Computed values

Ti2SiGe3 (C2221, no. 20); r²SCAN; density: 6.154 g cm⁻³; average nearest-neighbor distance: 2.583 Å; cell length a: 8.524 Å; lattice parameter b: 8.696 Å; lattice parameter c: 4.975 Å
VBrCl (Cm, no. 8); PBE+D3(BJ); d_min(Br–first shell): 2.581 Å; maximum first-shell Br–neighbour separation r_max: 2.593 Å